Calculated properties

When Mn₂Ru₃Al (Cmmm) is calculated with r²SCAN, the states at the Fermi level per eV per atom of its element (Mn 3d) is 0.44, the states at the Fermi level per eV per atom of its element (Ru 4d) is 0.78 and the states at the Fermi level per eV per atom of its element (Al 3p) is 0.19.

When SrAl₂Cl₈ (P2/c) is calculated with r²SCAN+rVV10, the electron mass (along c) is 0.43 m_e, the electron mass (along b) is 0.48 m_e and the electron mass (normal to the bc plane) is 0.83 m_e.

When AgCu₂IrCl₈ (P-1) is calculated with r²SCAN+U, the resistivity times mean free path along worst axis is 128 ×10⁻¹⁶ Ω m².

When LaScAgZn (F-43m) is calculated with r²SCAN, the interband ε2 (3 eV) is 13 and the interband ε2 (5 eV) is 3.5.

We ran r²SCAN on ZrRhAu₂ (I-4m2) and found that its calculated band gap is 0.00 eV.

We ran r²SCAN on SrAuGa (Imm2) and found that its plasma frequency is 3.64 eV, its rms Fermi velocity is 5.00 ×10⁵ m/s, its resistivity times mean free path is 21.0 ×10⁻¹⁶ Ω m², its lowest plasma frequency is 2.18 eV, its highest plasma frequency is 4.99 eV and its resistivity times mean free path along best axis is 11.7 ×10⁻¹⁶ Ω m².

We ran r²SCAN on V₂MnCo (P4/mmm) and found that its site moments (V) is 0.72 μB, its site moments (Mn) is -1.02 μB and its site moments (Co) is 1.40 μB.

We ran r²SCAN on NaAuIn2 (Cmcm) and found that its elastic constant (C44) is 24.3 GPa, its elastic constant (C55) is 35.5 GPa and its elastic constant (C66) is 17.9 GPa.

We ran r²SCAN on CaBe2Ge2-type NdNi₂As₂ and found that its mean Bader basin volume (Nd) is 18.6 Å³, its mean Bader basin volume (Ni) is 13.1 Å³ and its mean Bader basin volume (As) is 18.9 Å³.

When RbLiZnTe₂ (I-4m2) is calculated with r²SCAN+rVV10, the electron density of states mass is 0.21 m_e, the effective density of conduction states at 300 K is 2.4e+18 per cm³, the distance to the next conduction band is 1.07 eV, the hole mass is 0.95 m_e, the hole density of states mass is 7.5 m_e and the effective density of valence states at 300 K is 5.1e+20 per cm³.

We ran r²SCAN on Ni3P (Pnma) and found that its mean Bader basin volume (Ni) is 10.5 Å³ and its mean Bader basin volume (P) is 12.0 Å³.

When Cu₂FeSbO₆ (P1) is calculated with r²SCAN+U, the mean spins with what they induce (Fe) is 5 μB.

When BaCN₂ (P3₁21) is calculated with r²SCAN, the field gradient Vzz (N) is 0.90 ×10²¹ V/m², the field gradient's asymmetry (N) is 0.40, the quadrupole coupling size (N) is 0.444 MHz and the highest NQR line (N) is 0.377 MHz.

We ran r²SCAN+rVV10 on AuCl₂ (P-1) and found that its electron density of states mass is 2.2 m_e, its effective density of conduction states at 300 K is 8.2e+19 per cm³, its distance to the next conduction band is 0.03 eV, its hole mass is 2.2 m_e, its hole density of states mass is 4.1 m_e and its effective density of valence states at 300 K is 2.1e+20 per cm³.

When Cs₂Hg₃Cl₈ (C2/m) is calculated with r²SCAN+rVV10, the mean Bader charge (Cs) is 0.88 e, the mean Bader charge (Hg) is 0.90 e and the mean Bader charge (Cl) is -0.56 e.

We ran r²SCAN on Y₃TiO₅(OH)₃ (P2₁/m) and found that its energy above hull is 0.0 meV/atom, its cohesive energy is 6.11 eV/atom and its density is 4.52 g/cm³.

When CsIn₂Br₄ (C2) is calculated with r²SCAN+rVV10, the volume is 36.5 Å³ per atom.

We ran r²SCAN on Ce₂Zn₃Ge₆ (Cmcm) and found that its states at the Fermi level is 0.31 per eV per atom.

We ran r²SCAN on GeIrSe (P2₁) and found that its elastic constant (C44) is 84.9 GPa, its elastic constant (C55) is 81.6 GPa, its elastic constant (C66) is 99.8 GPa, its elastic constant (C15) is 15.5 GPa, its elastic constant (C25) is -18.4 GPa and its elastic constant (C35) is -18.6 GPa.

We ran r²SCAN on AgRuTeO6 (P-31c) and found that its field gradient Vzz (Te) is 5.12 ×10²¹ V/m², its field gradient's asymmetry (Te) is 0.05, its field gradient Vzz (O) is -9.18 ×10²¹ V/m², its field gradient's asymmetry (O) is 0.82, its quadrupole coupling size (O) is 5.68 MHz and its highest NQR line (O) is 1.55 MHz.

We ran r²SCAN on Y₂Zn₇In (P-4m2) and found that its colour CIELAB (L*) is 74, its colour CIELAB (a*) is 1, its colour CIELAB (b*) is -1 and its colour CIELAB (C*) is 2.

We ran r²SCAN+rVV10 on Sr₄InSnN₂ (Amm2) and found that its mean interband ε2 from 800 to 2500 nm is 11.

When Ba2TiSnO6 (Fm-3m) is calculated with r²SCAN shifted to the HSE06 gap, the refractive index at long wavelengths is 2.11, the electronic permittivity is 4.47, the refractive index at 589 nm is 2.17, the Abbe number is 27, the onset of direct absorption at 1 per μm is 4.59 eV and the calculated onset above band gap is 0.11 eV.

When Zr₄IrGa (I422) is calculated with r²SCAN, the width of hyperbolic range is 0.00 eV and the mean interband ε2 from 800 to 2500 nm is 63.